Calculated properties

crystal; system; theory; remark; result
dehydrated amorphous SiO2 with strained, exposed Si sites and 1.4 free OH/nm²; "surface O atom (bonded to Si, and to Mo of the adsorbate; 0.2 Å below the adsorbate-free surface's top heavy atom) beside reacted MoOCl4 (inserted into a surface Si-O bond), areal coverage of 0.69 per square nanometer"; r²SCAN ΔSCF on r²SCAN+rVV10 geometries; "its lab check passed, but had no case like this; one small patch, and a learned potential made the glass; the surface is metastable, as it has a lower form; other products may be lower"; "O 1s XPS binding energy referred to the vacuum level of the surface before adsorption and calibrated to a single measured peak 537.51 eV; O 1s chemical shift referenced to the substrate's own O 1s line -0.66 eV; O 1s initial-state shift vs. the substrate line 0.87 eV; final-state (screening) contribution to the O 1s binding energy shift from the substrate line -1.53 eV"
a-Ga-Zn-O (cation ratio Ga:Zn = 2:1); "O atom (bonded to 2 Ga and 1 Zn; 3.08 Å from the defect) at an O vacancy holding one H (charge +1; as H on metal; the missing O was bonded to 3 Ga; nearest metals Ga at 1.8 Å, Ga at 2.0 Å, Ga at 2.3 Å, Zn at 3.2 Å and Ga at 3.3 Å)"; HSE06 on r²SCAN geometries; "such values missed their lab check; a learned potential made the glass"; oxygen-17 quadrupolar coupling C_Q 4.86 MHz